Simulation summary

- outward diffusion of H at the Ti(0001) surface, 1.9 H atoms/nm², from its most stable site up to 2.15 Å deep to that on the surface, no tunneling: BEEF-vdW + harmonic transition-state theory on rescaled rev-vdW-DF2 geometries and vibrations (remark: the same calculation in rev-vdW-DF2 missed its lab check; magnetic, but relaxed without spin) log₁₀[k(200 °C)/s⁻¹] 9.3, log₁₀[k(300 °C)/s⁻¹] 10.0, log₁₀[k(400 °C)/s⁻¹] 10.5
- 2H-aluminum nitride, platinum-for-aluminum substitution, charge 0, spin 3/2, about C3v symmetry, nucleus: Al with 4 N at 1.88 to 1.89 Å, 3.14 Å from the atom with the most spin, mean of 3 alike: PBEsol on HSE06 geometries (remark: the isotropic part lacks core polarization) isotropic hyperfine parameter a for ²⁷Al 1.29 MHz, ²⁷Al anisotropic hyperfine constant b (A∥ = a + 2b) 0.54 MHz
- amorphous gallium zinc oxide with an atomic Ga:Zn ratio of 1:1, O atom (bonded to 2 Ga and 1 Zn; 3.30 Å from the defect) at an O vacancy with one H 2.4 Å away (charge -1; as H on metal; the missing O was bonded to 1 Ga and 2 Zn; the metals nearest to the vacant site are Ga at 1.4 Å, Zn at 1.6 Å, Zn at 1.7 Å, Ga at 3.3 Å and Ga at 3.4 Å): r²SCAN (remark: such values missed their lab check; a learned potential made the glass; metals trap two of the electrons; the sign means little, as η is near 1) ¹⁷O quadrupole coupling C_Q (eQV_zz/h) 3.83 MHz, quadrupolar asymmetry parameter ηQ 0.90
- 4H-SiC in P63mc, Be on Si's site next to Mg on Si's site, 4H polytype, charge -2, on the Si site with 4 C at 1.88 to 1.89 Å, atom: Mg with 4 C at 2.07 to 2.18 Å, part of the defect: r²SCAN (remark: the ground state's spin is unsure) ground-state Bader charge of Mg 1.56 e
- surface reaction CHCHCCHCH(ads) + O(ads) → CHCHCCHC(ads) + OH(ads) on Rh(100): rev-vdW-DF2 (remark: this method missed its lab check) energy barrier measured from the isolated adsorbed reactants 0.76 eV
- (001) silicon with Hf0.5Zr0.5O2 over an interlayer of SiO2, O atom (bonded to 3 Zr at 2.02 to 2.45 Å and 1 Hf at 2.22 Å; 2.3 Å from the defect's centre; 2.7 Å into the amorphous Hf0.5Zr0.5O2 from the SiO2/Hf0.5Zr0.5O2 interface nearest the channel's lower face) at an O vacancy (charge +2; 0.9 Å into the amorphous Hf0.5Zr0.5O2 from the SiO2/Hf0.5Zr0.5O2 interface nearest the channel's lower face) in a stack: PBEsol ΔSCF on HSE06 geometries (remark: atoms' shifts narrowly missed their lab check; one small model of the interface; includes a wider rearrangement of the stack; atoms move off their sites; without the defect, a final state kept from drawing electrons into an empty level; a final state kept from drawing electrons into an empty level) defect-induced shift in the O 1s binding energy of the same atom 0.22 eV, O 1s chemical shift due to initial-state effects, relative to the same atom in the defect-free system 0.28 eV, final-state component of the O 1s CLS vs. the same atom in the defect-free cell -0.06 eV
- α-alumina in R-3c, germanium-for-aluminum substitution, total magnetic moment 0 μB for q = +1 and 1 μB for q = 0: HSE (remark: one charge is never the lowest (negative U); such energies were too low in their lab check) Eem for electron capture at q = +1 (vertical, if radiative) 0.17 eV, vertical excitation energy from the defect level to the CBM, initial charge state 0 4.21 eV, vertical emission energy for radiative capture of a hole by the defect in charge state 0 3.90 eV, vertical photoionization energy for hole emission from charge state +1 7.94 eV
- orthorhombic (Pca2_1) ZrO2(001) ferroelectric capacitor with Mo(110) electrodes at zero bias, 8 cation planes thick, bcc Mo strained to fit the film, abrupt single-domain model, polarization counted from cubic fluorite, with 1/2 O removed and 1/2 F added for each outermost cation at its top interface, at the bottom electrode: RPBE on r2SCAN+rVV10 geometries (remark: the same calculation in r2SCAN+rVV10 missed its lab check; includes any change in the interface's bonding) ferroelectric modulation of the electron barrier height (polarisation away from minus towards the electrode) 0.02 eV
- monoclinic HfO2 in P21/c, W on Hf's site next to a vacancy of O, charge +1, spin 1/2, on the O site with 4 Hf at a mean 2.20 Å, about C1 symmetry, nucleus: W with 6 O at 1.94 to 2.21 Å, part of the defect and with the most spin: HSE Voronoi spin population of the atom 0.854 electrons, atomic s spin population ρs (PAW sphere) 0.056 electrons, l = 1 component of the spin population in the atom's PAW sphere 0.003 electrons, d contribution to the site's PAW-sphere spin magnetisation 0.793 electrons
- lutetium-doped ZrO2, antipolar orthorhombic phase (Pbca), 6.25% of cation sites doped, 1.56% of oxygen sites vacant as compensation, epitaxially strained to the (001) plane of the polar phase at 0% biaxial strain, in its own lowest-energy orientation, single Zr30Lu2O63 SQS: r²SCAN (remark: not checked against measurements) pseudocubic lattice parameter, shortest axis 5.064 Å, pseudocubic lattice parameter bpc, with apc ≤ bpc ≤ cpc 5.082 Å, longest pseudocubic lattice parameter 5.289 Å
- the reaction Mo((CH3)3CN)2(N(CH3)2)2* + H* → Mo((CH3)3CN)2(N(CH3)2)* + HN(CH3)2* on Si-terminated hexagonal MoSi2(10-11): harmonic transition-state theory on rev-vdW-DF2 (remark: this method missed its lab check on barriers; a much lower path may exist; only an estimate, as no saddle converged) log10 of the forward rate constant in s⁻¹ at 200 °C, per site at unit coverages -3.0, log10 of the forward rate constant in s⁻¹ at 300 °C, per site at unit coverages -0.2, log10 of the forward rate constant in s⁻¹ at 400 °C, per site at unit coverages 1.7, log10 of the reverse rate constant in s⁻¹ at 300 °C, per site at unit coverages -13.0
- non-crystalline In–Ga–Zn oxide with [In]:[Ga]:[Zn] = 1:3:6, Zn atom (bonded to 4 O; 3.67 Å from the defect) (the higher in shift of 2 such) at interstitial H (charge -1; as H on metal; nearest metals Zn at 1.7 Å, Zn at 1.9 Å, Zn at 2.0 Å, Zn at 3.1 Å and Zn at 3.4 Å): r²SCAN (remark: not checked against measurements; a learned potential made the glass; usually not the lowest form at this charge; includes a lasting rearrangement of the glass; without the cell's charged background, about 0.2 eV higher per unit of positive charge; with the core hole its sign may differ) Zn 1s BE shift (initial state only) vs. mean Zn BE of the defect-free film 0.02 eV, initial-state contribution to the Zn 1s binding energy shift, referenced to the same atom with no defect present -0.06 eV
- gaseous Zn(SiMe3)2, name: bis(trimethylsilyl)zinc: binary-encounter-Bethe (BEB) theory on G0W0 levels//ωB97X-D3(BJ) (remark: not checked against measurements) total electron-impact ionization cross section at 8 eV 0.117 Å², total electron-impact ionization cross section at 10 eV 0.764 Å², total electron-impact ionization cross section at 12 eV 2.26 Å², total electron-impact ionization cross section at 15 eV 5.69 Å², total electron-impact ionization cross section at 20 eV 13.1 Å², total electron-impact ionization cross section at 30 eV 22.9 Å²
- amorphous Ga-Zn oxide (Ga:Zn = 1:5), O atom (neighbours Zn at 1.95 Å (which has 4 O), Zn at 2.02 Å (4 O), Zn at 2.02 Å (4 O), Zn at 2.07 Å (4 O)), defect-free, quenched sample 1, 1 eV broadening, energy scale calibrated to ZnO's measured peak: r2SCAN with a full core hole (remark: not checked against measurements; a learned potential made the glass) X-ray absorption cross-section σ at O K-edge peak 1 of 3 0.93 Mb, O K-edge XANES peak height (absolute cross section, 2nd of 3 peaks) 1.12 Mb, O K-edge absorption cross section at the 3rd of 3 peaks 0.41 Mb
- amorphous Ga-Zn oxide (Ga:Zn = 5:1), O atom (bonded to 2 Ga and 1 Zn; 3.78 Å from the defect) at an O vacancy (charge +2; the missing O was bonded to 3 Ga; nearest metals Ga at 2.0 Å, Ga at 2.1 Å, Ga at 2.7 Å, Ga at 2.9 Å and Ga at 3.3 Å): r²SCAN (remark: not checked against measurements; a learned potential made the glass; includes a lasting rearrangement of the glass; without the cell's charged background, about 0.2 eV higher per unit of positive charge; with the core hole its sign may differ) O 1s BE shift (initial state only) vs. mean O BE of the defect-free film 0.28 eV, initial-state contribution to the O 1s binding energy shift, referenced to the same atom with no defect present 0.59 eV
- alpha-gallium nitride, mercury-for-gallium substitution, charge +1, spin 1, about Cs symmetry, nucleus: Ga with 4 N at 1.93 to 1.95 Å, 3.91 Å from the atom with the most spin, mean of 2 alike: HSE (remark: the isotropic part lacks core polarization) ⁶⁹Ga isotropic hyperfine coupling -17.4 MHz, Ga-69 dipolar hyperfine constant A_dip (A∥ = A_iso + 2A_dip) 1.13 MHz